Simulation summary

1. HBr on an unpassivated Ge(100) wafer surface, p(2×2) with buckled dimers, coverage 0.78 per nm², reacted: split into Br (on Ge) and H (on Ge), 1 Br-H bond opened: rev-vdW-DF2//r2SCAN+rVV10 (remark: the same calculation in r2SCAN+rVV10 missed its lab check) reactive chemisorption energy, gas-phase reference (negative = exothermic) -1.78 eV
2. gas-phase reaction Si(OCH3)3(CH2CH2CH3) + Si(OH)3(Si(OH)3) → Si(OCH3)2(Si(OH)3)(CH2CH2CH3) + Si(OH)3(OCH3), second reactant: a molecular model of an oxygen vacancy, which is an Si-Si bond; surface modeled: silica: ωB97M-V//ωB97X-D3(BJ) (remark: not checked against measurements) Δ$_{r}$H(298 K) -1.3 kJ/mol, ΔG of reaction at 100 °C and 1 bar -1.8 kJ/mol, ΔG of reaction at 200 °C and 1 bar -2.0 kJ/mol, ΔG of reaction at 300 °C and 1 bar -2.1 kJ/mol, ΔG of reaction at 400 °C and 1 bar -2.4 kJ/mol
3. wurtzite-phase ZnO in which selenium occupies 4.17% of the anion positions, supercell of Zn$_{48}$O$_{46}$Se$_{2}$, σ$_{ij}$ = 0 for all components: r2SCAN (remark: not checked against measurements) c-axis longitudinal speed of sound under open-circuit conditions 6.39 km s⁻¹
4. α-silicon nitride, Fe incorporated on the Si sublattice, at the 6c position, 4 × N at ⟨d⟩ = 1.74 Å: r2SCAN Q$_{Bader}$(Fe), q = +2 1.58 e, Q$_{Bader}$(Fe), q = 0 1.62 e, Q$_{Bader}$(Fe), q = -1 1.60 e, Q$_{Bader}$(Fe), q = -2 1.26 e
5. an isolated pair of neutral Nb and Te atoms, lowest electronic state found, relative to the separate atoms: scalar-relativistic r2SCAN (remark: not checked against measurements) interatomic potential energy U(r) at r = 1.4 Å 52.78 eV, interatomic potential energy U(r) at r = 1.5 Å 34.84 eV, interatomic potential energy U(r) at r = 1.6 Å 22.15 eV, interatomic potential energy U(r) at r = 1.8 Å 7.159 eV, interatomic potential energy U(r) at r = 2 Å 0.184 eV, interatomic potential energy U(r) at r = 2.2 Å -2.791 eV
6. the reaction cyclo[C(CH2CH3)CH2CH2CHCH]* → EtCpH* + H* on Ru(10-15), EtCpH: 1-ethylcyclopentadiene: harmonic transition-state theory on optB88-vdW//rev-vdW-DF2 (remark: the same calculation in rev-vdW-DF2 missed its lab check on barriers) log10(k$_{f}$/s⁻¹) at 200 °C 11.4, log10(k$_{f}$/s⁻¹) at 300 °C 11.7, log10(k$_{f}$/s⁻¹) at 400 °C 11.9, 300 °C reverse rate constant per site at unit coverages, log10(k/s⁻¹) 6.8
7. crystalline InAs (F-43m) containing 6.25 Cd_In impurities per hundred In sites (1.1×10²¹ cm⁻³), periodic doping, neutral charge state, lattice vectors held at pristine r2SCAN+rVV10 values, SOC off: r2SCAN (remark: not checked against measurements) cell volume times rms matrix element of the dopant potential between valence states separated by 0.73 Å⁻¹ and lying 0.26 eV from the band edge 67 eV Å³
8. non-crystalline SiO$_{2}$ with an areal fluorine density of 4.1 atoms nm⁻², reaction F* + MoCl5 → Cl* + MoFCl4, 1.45 nm² slab cell, gas phase at 10 Pa: transition-state theory on HSE06-D3(BJ)//r2SCAN+rVV10 (remark: r2SCAN+rVV10 missed its lab check on sticking probabilities; one patch of a glass that a learned potential made; the slab has a lower form) log10 of the net rate per site in s⁻¹ at 150 °C, for this reaction in the absence of competing ones -7.6, log10 of the net rate per site in s⁻¹ at 250 °C, for this reaction in the absence of competing ones -6.4, log10 of the net rate per site in s⁻¹ at 350 °C, for this reaction in the absence of competing ones -5.6, log10 of the net rate per site in s⁻¹ at 450 °C, for this reaction in the absence of competing ones -4.9
9. hafnium monosilicide [Pnma], (101) surface, outer planes as cut: Hf/Si/Si/Si at depths of 0.0/0.1/0.4/1.2 Å, axes: 6.9 × 3.8 × 5.2 Å: rev-vdW-DF2 (remark: not checked against measurements) work function φ 4.29 eV
10. gaseous SiH4, N$_{2}$ bath gas at 100 Pa, reactant at 10 Pa: unimolecular rate theory on r2SCAN-D4//PBE0-D3(BJ) (remark: the same calculation in ωB97M-V missed its lab check on main-group rates) log10 of the summed rate of all one-step unimolecular decomposition pathways in s⁻¹ at 100 °C -22.5, log10 of the summed rate of all one-step unimolecular decomposition pathways in s⁻¹ at 200 °C -15.2, log10 of the summed rate of all one-step unimolecular decomposition pathways in s⁻¹ at 300 °C -10.5, log10 of the summed rate of all one-step unimolecular decomposition pathways in s⁻¹ at 400 °C -7.2, onset temperature of one-step unimolecular decomposition, criterion k$_{tot}$ = 0.01 s⁻¹ 665 °C
11. clean (111) surface of copper, reaction [C5H7O2]* + Hf(OtBu)4 → OtBu* + [C5H7O2]Hf(OtBu)3* (Hf(OtBu)4 = tetrakis(tert-butoxo)hafnium) at a full inhibitor layer of acetylacetone (enol) (bound by Hacac → C5H7O2* + ½ H2; 2.7 per nm²), A = 1.48 nm² per cell: r2SCAN+rVV10 (remark: not checked against measurements; a product has no bond to the surface, and might desorb) final-state energy with products adsorbed, relative to reactants at infinite separation -1.67 eV
12. SiH$_{4}$ on defective single-layer MoS$_{2}$ (unsupported), with 1 in 16 S sites of the top S layer vacant, molecularly adsorbed at 0.72 per nm²: rev-vdW-DF2//r2SCAN+rVV10 (remark: not checked against measurements) energy of adsorption, negative when adsorption is favorable -0.19 eV
13. an O vacancy near the interface of HfSiO4 on Si(001), 5.7 Å into the amorphous HfSiO4 from interface 2, the lower (001) face of Si against HfSiO4, at a site bonded to 2 Si: HSE06 (remark: one site in one model; a metastable level; not converged with the cell's size; a lower structure may be missing; this method missed its lab check) E$_{t}$ − E$_{v}$ (+2/+1), Si 0.61 eV, separation of the Si conduction-band bottom from the +2/+1 charge-state transition level, E$_{CBM}$ − ε 0.52 eV, trap energy E$_{T}$ − E$_{V}$ for the +2/+1 transition, with respect to the a-HfSiO$_{4}$ valence band 3.80 eV, separation between the amorphous HfSiO$_{4}$ conduction-band edge and the +2/+1 trap level, E$_{C}$ − E$_{t}$ 2.10 eV
14. Rh(111) with an adatom, reaction Rh* + Hhfac(g) → Rh(hfac)* + 0.5 H2(g) at the added Rh atom (originally bonded to 3 Rh), surface area of 1.55 nm² per cell: rev-vdW-DF2//r2SCAN+rVV10 (remark: not checked against measurements; its electronic state is in doubt; r2SCAN+rVV10's magnetism here may be an artefact) ligand-uptake reaction energy -1.48 eV
15. low-density a-InGaZnO$_{4}$ model with ρ = 4.75 g·cm⁻³, Ga atom (neighbours O at 1.79, 1.85 and 1.93 Å; nearest metal Zn at 2.92 Å; 1.85 Å from the defect) with the most spin in its sphere at an O vacancy (charge +1; the missing O was bonded to 1 In and 2 Ga; nearest metals Ga at 1.9 Å, In at 2.2 Å, Ga at 2.6 Å, Zn at 3.2 Å and Zn at 3.3 Å): r2SCAN (remark: not checked against measurements; a learned potential made the glass; this method's Ga and In couplings were 30 to 70% too small in two measured radicals; the isotropic part lacks core polarization; this form is never the stable one in HSE06) ⁶⁹Ga Fermi-contact hyperfine constant 1141 MHz, principal ⁶⁹Ga hyperfine coupling constant of smallest magnitude 1090 MHz, principal value of A(⁶⁹Ga) with the second-largest magnitude 1095 MHz, ⁶⁹Ga HFC tensor principal value of greatest magnitude 1239 MHz
16. gaseous SnCl4(thf)⁻, doublet, in loosely held pieces, anion of: tetrachloro(tetrahydrofuran)tin: ωB97X-D3(BJ) shortest tin–chlorine distance 2.383 angstrom, distance between Sn and O 5.830 angstrom
17. aqueous cleavage of the P-O bond of [PH(O)2-OCH2CH3]⁻ by acid hydrolysis with H3O⁺, adduct-free direct pathway, 1 M etchant, 3 added explicit waters: DLPNO-CCSD(T)/CBS//B3LYP-D4 plus ωB97M-V/SMD solvation (remark: this method missed its lab check) Gibbs free energy of the reactant complex relative to the separated reactants at 25 °C 2.7 kJ/mol, ΔG‡ relative to separated reactants (P-O forming, P-O breaking, 2 H transfers, 25 °C) 108.3 kJ/mol, Gibbs energy ΔG of the post-reactive complex relative to the reactants at infinite separation (25 °C) -10.6 kJ/mol
18. isolated neutral B–Cd atom pair, for the lowest-energy unrestricted determinant found: scalar-relativistic r2SCAN mean-square total spin ⟨S²⟩ at a distance of 1.5 Å 3.77, mean-square total spin ⟨S²⟩ at a distance of 1.6 Å 3.77, mean-square total spin ⟨S²⟩ at a distance of 1.8 Å 0.82, mean-square total spin ⟨S²⟩ at a distance of 2 Å 0.86, mean-square total spin ⟨S²⟩ at a distance of 2.2 Å 0.84
19. gaseous BCl3(NH3), name: amminetrichloroboron: ωB97X-D3(BJ) center-to-ligand B-Cl separation 1.827 angstrom, distance between B and N 1.622 angstrom, Cl-B-Cl bond angle (min.) 113 deg, largest chlorine–boron–chlorine bond angle 114 deg, Cl-B-N bond angle 105 deg
20. anatase TiO$_{2}$ supercell of 8 formula units with 1 Dy and 1 Ta substituting for Ti, lowest-energy ordering found, mechanically free, monoclinic Cm, ideal anatase axes chosen so that a ≤ b: LDA (remark: the same calculation in r2SCAN+rVV10 missed its lab check; functionals disagree on whether it's polar; the cell is polar, so this may be a frozen ferroelectric's response) soft-mode wavenumber along a 240 cm-1, soft TO mode frequency for E ∥ b 30 cm-1, frequency of the soft mode polarized along c 267 cm-1, Δε$_{soft}$/ε$_{ion}$ along a 0.35, soft-mode fraction of the ionic dielectric constant along b 0.31, ratio of the soft-mode dielectric strength to the ionic permittivity along c 0.19
21. aqueous conversion of [Al(C6H5O7)(OH)(H2O)2]⁻ (octahedral, singlet, ligand bound by 1 alcohol OH and 2 carboxyl O, protonated at coordinated alcohol O) to [Al(C6H5O7)(OH)(H2O)]⁻ (trigonal bipyramidal, singlet, ligand bound by 1 alcohol O and 2 carboxyl O, protonated at carboxyl O), balanced by liquid water; ligand, in any protonation state: citrate: r2SCAN-D4/SMD//B3LYP-D4 with no outer waters (remark: not checked against measurements) standard Gibbs energy change at 25 °C 9.8 kJ/mol
22. WO(N(CH$_{3}$)$_{2}$)* → W(N(CH$_{3}$)$_{2}$)* + O* on W(110): optB88-vdW//rev-vdW-DF2 (remark: this method puts whole depositions too far uphill) surface reaction energy ΔE, each adsorbate in its own cell 0.43 eV
23. reconstructed, initially bare β-Ga$_{2}$O$_{3}$(010) surface with 5.1 HCl/nm² adsorbed, removal of one surface atom as H2O(g), surface area of 1.37 nm² per cell: HSE06//r2SCAN+rVV10 (remark: not checked against measurements; a rebuilt layer, which a real surface needn't reach; an upper bound) removal energy at the easiest site found, with any ligands taken from the surface 2.06 eV
24. asymmetric 61.9° grain boundary (1 -5 5)/(-7 -1 1) (Σ17) in L12 Ni3Si: r2SCAN (remark: its electronic or magnetic state is unsure) excess volume per unit area 0.14 angstrom, min. Si-Si interatomic distance, d$_{min}$ 3.14 angstrom, closest Si-Ni approach 2.24 angstrom, min. Ni-Ni interatomic distance, d$_{min}$ 2.32 angstrom